Computed values

1. amorphous InGaZnO4 (cooled at 3 K/ps), In atom (bonded to 6 O at 2.08 to 2.32 Å), defect-free, quenched sample 2: HSE06 on r²SCAN geometries (remark: such values missed their lab check, which had only other elements; a learned potential made the glass) ¹¹⁵In quadrupolar coupling constant C_Q 193 MHz